{"formula": "Ag1 F3 Mg1", "sg": "R-3, rhombohedral", "xc": "DFT-HSE06", "magnetic moment per atom [μ_B/atom]": 0.00}
{"formula": "CaCrO(AsO4)", "sg": "C2/c", "xc": "r2SCAN+U", "magnetic moment per atom [μ_B/atom]": 0.00}
{"formula": "F2 O1 Ti1", "sg": "P3₁21, trigonal", "experiment": "F2 O1 Ti1 (cubic, Pm-3m): density 3.09 g/cm³ (X-ray diffraction)", "xc": "DFT-PBE", "ρ_calc [g cm⁻³]": 2.95, "energy above the convex hull of competing phases [meV/atom]": -50, "cohesion energy [eV atom⁻¹]": 5.98}
{"formula": "Al1 F6 Fe1 N2", "sg": "Ima2, orthorhombic", "xc": "r2SCAN+U", "cell volume per atom [A^3/atom]": 12.7}